DFT results

r2SCAN with HSE06 band edges run on PbZrO3 (Pbam), vanadium (V, which isn't a vacancy) on Pb's site, on the 4h site with 8 O neighbours at a mean 2.73 Å (remark: such peaks were too low in GaN; this method missed its lab check on levels) finished: peak emission energy E_em for hole capture at charge +1 (if radiative) = 0.83 eV
PBEsol on r2SCAN geometries run on ruthenium monoaluminide (Pm-3m), Rh solute, rich limits from the elemental reference phases or the onset of spontaneous vacancy formation, neglecting secondary compound phases (remark: the same calculation in r2SCAN missed its lab check; this route is in doubt) finished: Q (V_Al mechanism, equilibrium, Ru-rich, from the most stable site) = 7.60 eV, Q (V_Al mechanism, equilibrium, Al-rich, from the most stable site) = 11.36 eV
RPBE on rescaled r2SCAN geometries run on NiSi (Pnma), cleavage on the (110) plane, MnP-type structure, axes b < a < c, a corrugated cut whose sides interlock by 0.40 Å, with Si outermost on both sides (remark: not checked against measurements) finished: Griffith work of fracture after relaxation in a 1×1 in-plane cell (both fracture surfaces together) = 3.03 J/m^2
DD-PBE0 on HSE06 geometries run on B1 magnesium monoxide, Pt atom occupying a Mg lattice site (Pt_Mg), charge -1, spin 1/2, about D4h symmetry, nucleus: Mg with 6 O at 1.99 to 2.12 Å, 4.23 Å from the atom with the most spin, mean of 4 alike finished: ²⁵Mg NQCC = -4.81 MHz, local spin population from Voronoi analysis = 0.006 electrons